Computed values

| Formula | Case | Method | Remark | Theoretical doping-induced band gap change between the host-like band edges [eV] |
|---|---|---|---|---|
| Bi-doped SiGe (F-43m, 3.7×10²⁰ cm⁻³, 1.56% of Si sites substituted) | non-SOC calculation, ordered alloy host at its undoped r2SCAN lattice constants, periodic neutral impurity array | TASK on r2SCAN geometries | the same calculation in HSE06 missed its lab check | -0.045 |
| SiGe (F-43m) with Bi on 3.7% of the Si sites (8.7×10²⁰ cm⁻³) | ordered alloy, periodic array of neutral dopants, at the undoped r2SCAN lattice, no spin-orbit coupling | r2SCAN | the same calculation in HSE06 missed its lab check | -0.050 |
| Bi-doped SiGe (F-43m, 7.3×10²⁰ cm⁻³, 3.12% of Ge sites substituted) | non-SOC calculation, ordered alloy host at its undoped r2SCAN lattice constants, periodic neutral impurity array | TASK on r2SCAN geometries | the same calculation in HSE06 missed its lab check | -0.090 |
| Si3Ge (P-4m2) with In on 6.25% of the Ge sites (7.5×10²⁰ cm⁻³) | ordered alloy, periodic array of neutral dopants, at the undoped r2SCAN lattice, no spin-orbit coupling | r2SCAN | the same calculation in HSE06 missed its lab check | -0.095 |